At the HSE06 level, the Ta-Ir compound Ta7Ir6 (space group R-3m, rhombohedral) shows a mean density of states in a window of roughly ±0.4 eV centred on EF of 0.645 states/eV per atom. At the LDA level, a substitutional S impurity at the Se site in Ti3NSe (space group Cmcm, orthorhombic) (1 in 6) (remark: doubtful: it includes the strain energy of another functional's geometry) shows a substitution energy E_sub of -1.03 eV. At the r2SCAN level, Al2BaPo4 (space group I422, tetragonal) shows a K0 of 23 GPa. According to r2SCAN, the Mg-Cu-Ga compound Mg2Cu3Ga (space group P63/mmc, hexagonal) has an a of 5.052 Å, a c-axis length of 7.880 Å, a calculated density of 5.892 g/cm3, a mean nearest-neighbour (NN) spacing of 2.585 Å and a mean Mg–neighbor distance (16 nearest neighbors) of 2.947 Å. According to PBEsol+D3, Ag3ICl2Br6 (space group C2/m, monoclinic) has an orientationally averaged effective hole mass (harmonic average) of 1.071 m_e. At the LDA level, a substitutional Al impurity at the Hg site in ZnHg4SeTe4 (space group I-4, tetragonal) (1 in 12) (remark: doubtful: it includes the strain energy of another functional's geometry) shows a substitution energy E_sub of -0.17 eV. According to rev-vdW-DF2, the (010) surface of Al5As2Sb3 (space group Cm) (6.3 Å film) has an IP of 5.29 eV. At the PET-OMat-S (machine-learned potential) level, the gallium vanadium oxide Ga2V2O7 (space group C2/m, monoclinic) shows a G_VRH of 38.80 GPa, an aggregate Young's modulus Y (VRH) of 106.5 GPa, a Poisson's ratio (Voigt–Reuss–Hill average) of 0.372, a polycrystalline longitudinal sound velocity of 6.603 km s⁻¹, a transverse wave speed cT in a polycrystalline solid of 2.977 km s⁻¹ and a Debye characteristic temperature from elastic data of 434.4 K. At the PBEsol level, AgCuIn2Bi2 (space group F222) (remark: without LO-TO splitting) shows a highest Γ-point phonon frequency of 147 1/cm. According to rVV10, a substitutional P impurity at the S site (site 1 of 3) in platinum tantalum sulfide PtTa2S6 (space group C2/m, monoclinic) (1 in 18) has a substitution energy E_sub of 1.62 eV. At the PET-OMat-S (machine-learned potential) level, Co5Ag3 (space group Cmmm) shows a Debye characteristic temperature from elastic data of 326.1 K. According to HSE06, a substitutional Pb impurity at the Hg site in stannite HgCu2GeS4 (1 in 4) (remark: doubtful: it includes the strain energy of another functional's geometry) has a substitution energy E_sub of 0.23 eV. According to HSE06, a (10-11)-oriented surface of Ce2N2Se (space group P-3m1, trigonal) (15.1 Å film) has a mean nearest-neighbour (NN) spacing of 2.347 Å, a slab thickness between the outermost nuclei of 13.88 Å and a minimum atomic pair distance r_min of 2.025 Å. According to BLYP, neutral N in an interstitial position in Pt-Cu-Sn compound Pt4Cu3Sn (space group I4/mmm, tetragonal) (32-atom cell, from the pure elements) (remark: doubtful: it includes the strain energy of another functional's geometry) has a formation energy E_f of 4.30 eV. At the LDA level, a neutral missing Sc atom in yttrium scandium gallium nitride YScGa2N4 (space group P2/m, monoclinic) (32-atom cell, from the pure elements) (remark: doubtful: it includes the strain energy of another functional's geometry) shows a formation energy E_f of 8.65 eV. At the HSE06 level, a (101)-oriented surface of β-Ni4Mo (6.0 Å film) (remark: doubtful: it includes the strain energy of another functional's geometry) shows a surface energy σ of 2.93 J/m². At the HSE06 level, the Zr-Zn compound Zr2Zn3 (space group Fdd2, orthorhombic) shows a theoretical Eg of 0.00 eV. At the HISS level, Zr3PAs (space group Cmcm, orthorhombic) shows a theoretical Eg of 0.00 eV. According to r2SCAN, the La-Ag-Ni-Ga compound La3Ag2NiGa3 (space group P-62m, hexagonal) has a mean density of states in a window of roughly ±0.4 eV centred on EF of 0.667 states/eV per atom. According to r2SCAN, a substitutional Ni impurity at the In site in thortveitite-type In2Ge2O7 (space group C2/m, monoclinic) (1 in 6) has a net magnetic moment of the simulation cell (spin only) of 3 μB and a largest on-site spin moment of 2.080 μB. At the PBEsol level, a (100)-oriented surface of lanthanum palladium gold germanide LaPdAuGe2 (space group P4/nmm, tetragonal) (4.4 Å film) shows a mean density of states in a window of roughly ±0.2 eV centred on EF of 0.742 states/eV per atom. At the MN15 level, a substitutional Zn impurity at the Ga site (site 2 of 4) in Al4Ga4As5Sb3 (space group P3m1, trigonal) (1 in 12) (remark: doubtful) shows a net magnetic moment of the simulation cell (spin only) of 0.000 μB and a largest on-site spin moment of 0.000 μB. As measured, bulk Sb2Te3 (tetradymite, R-3m) has a band gap of 0.3 eV (298 K). At the rVV10 level, a two-dimensional crystal of Sb2Te3 (space group P-3m1, trigonal) (3 layers) shows a theoretical Eg of 0.34 eV. Measurements on ZrSiO4 (I41/amd) find a = 6.61, c = 6 Å (zircon). According to HSE06, zircon (ZrSiO4) has an a of 6.617 Å and a c-axis length of 5.967 Å.